| formula | space group | case | method | remark | result | lab value |
|---|---|---|---|---|---|---|
| PtNiSi | F-43m, no. 216 | - | DFT (PBE) | - | wavenumber of the lowest-lying optical phonon at the Brillouin zone centre (negative if imaginary) 182.1 cm⁻¹ | - |
| WMoS2Se2 | P-6m2, no. 187 | +3.6% biaxial strain parallel to (0001) | rev-vdW-DF2 | - | wavenumber of the lowest-lying optical phonon at the Brillouin zone centre (negative if imaginary) 22.24 cm⁻¹ | - |
| Hg2SSe | P3m1, no. 156 | +2.4% biaxial strain parallel to (0001) | Stillinger-Weber (force field) | - | wavenumber of the lowest-lying optical phonon at the Brillouin zone centre (negative if imaginary) 49.59 cm⁻¹ | - |
| BN | - | 2D sheet, uniaxial strain of -2.4% parallel to the shortest primitive vector | r2SCAN meta-GGA | - | wavenumber of the lowest-lying optical phonon at the Brillouin zone centre (negative if imaginary) 824.1 cm⁻¹ | - |
| rock-salt HfN | Fm-3m | -2% uniaxial strain along [001] | RPBE | - | wavenumber of the lowest-lying optical phonon at the Brillouin zone centre (negative if imaginary) 468.5 cm⁻¹ | - |
| Cs2CuInBr6 | P4/mmm, no. 123 | - | SevenNet-l3i5 (machine-learned potential) | - | wavenumber of the lowest-lying optical phonon at the Brillouin zone centre (negative if imaginary) -91.22 cm⁻¹ | - |
| MoWS4 | P-6m2, no. 187 | +2% biaxial strain parallel to (0001) | PBE+D3(BJ) | - | wavenumber of the lowest-lying optical phonon at the Brillouin zone centre (negative if imaginary) 32.14 cm⁻¹ | - |
| HfNbC2 | P4/mmm, no. 123 | +1.6% biaxial strain parallel to (100) | PET-MAD-S 1.6 (machine-learned potential) | - | wavenumber of the lowest-lying optical phonon at the Brillouin zone centre (negative if imaginary) 153.1 cm⁻¹ | - |
| Co2CuAl2 | I4/mmm, no. 139 | - | DFT (PBEsol) | - | wavenumber of the lowest-lying optical phonon at the Brillouin zone centre (negative if imaginary) 135.9 cm⁻¹ | - |
| W2MoO9 | P-3m1, no. 164 | - | DFT (PBEsol) | - | wavenumber of the lowest-lying optical phonon at the Brillouin zone centre (negative if imaginary) -315.2 cm⁻¹ | - |
| LaRh3B | Pm-3m | +2.25% uniaxial strain along [001], other dimensions held | DFT (PBEsol) | - | wavenumber of the lowest-lying optical phonon at the Brillouin zone centre (negative if imaginary) 76.31 cm⁻¹ | - |
| Ni3Au | Pm-3m, no. 221 | - | WC | doubtful: the pseudopotential, basis or grid may have caused an error | wavenumber of the lowest-lying optical phonon at the Brillouin zone centre (negative if imaginary) 75.35 cm⁻¹ | - |
| PbSn2SSe2 | P-3m1, no. 164 | -3.6% biaxial strain parallel to (11-20) | DFT (PBEsol) | - | wavenumber of the lowest-lying optical phonon at the Brillouin zone centre (negative if imaginary) 32.01 cm⁻¹ | - |
| RbLiTaNbO6 | R3m, no. 160 | - | SevenNet-l3i5+D3(BJ) (machine-learned potential) | - | wavenumber of the lowest-lying optical phonon at the Brillouin zone centre (negative if imaginary) 46.66 cm⁻¹ | - |
| Zn2SSe | P3m1, no. 156 | - | DFT (PBEsol) | - | wavenumber of the lowest-lying optical phonon at the Brillouin zone centre (negative if imaginary) 56.36 cm⁻¹; average electronic part of the relative permittivity 6.608 | - |
| AlTaO4 | P-4m2, no. 115 | - | DFT (PBE) | - | wavenumber of the lowest-lying optical phonon at the Brillouin zone centre (negative if imaginary) 64.41 cm⁻¹ | - |
| cuprite Cu2O | - | - | PET-OMAD-S+D3(BJ) (machine-learned potential) | - | wavenumber of the lowest-lying optical phonon at the Brillouin zone centre (negative if imaginary) 36.35 cm⁻¹ | - |
| corundum-type In2O3 | - | - | DFT-LDA | - | wavenumber of the lowest-lying optical phonon at the Brillouin zone centre (negative if imaginary) 126.5 cm⁻¹ | - |
| zinc-blende ZnS | F-43m | +1.5% biaxial strain in the (110) plane, other dimensions held | DFT (PBEsol) | - | wavenumber of the lowest-lying optical phonon at the Brillouin zone centre (negative if imaginary) 263.0 cm⁻¹; average electronic part of the relative permittivity 6.085; static refractive index n(0) averaged over directions 2.467 | unstrained ZnS (zincblende, F-43m): electronic permittivity = 5.15, refractive index = 2.25 (at 10600 nm) |
| LaBiSc2O6 | P4/mmm | - | SevenNet-0 (machine-learned potential) | - | wavenumber of the lowest-lying optical phonon at the Brillouin zone centre (negative if imaginary) -204.1 cm⁻¹ | - |
| Sr2TiNbO6 | P4/mmm | +3% biaxial strain in the (001) plane | DFT (PBEsol) | - | wavenumber of the lowest-lying optical phonon at the Brillouin zone centre (negative if imaginary) 58.53 cm⁻¹ | - |
| SiGe | P3m1, no. 156 | - | PET-MAD-S 1.6 (machine-learned potential) | - | wavenumber of the lowest-lying optical phonon at the Brillouin zone centre (negative if imaginary) 62.32 cm⁻¹ | - |
| coesite (SiO2) | C2/c | -4.5% biaxial strain in the (001) plane, other dimensions held | Vashishta (force field) | - | wavenumber of the lowest-lying optical phonon at the Brillouin zone centre (negative if imaginary) 72.12 cm⁻¹ | - |
| Sc3InN4 | Cmmm, no. 65 | +1.2% biaxial strain parallel to (001) | DFT (PBEsol) | - | wavenumber of the lowest-lying optical phonon at the Brillouin zone centre (negative if imaginary) 131.5 cm⁻¹ | - |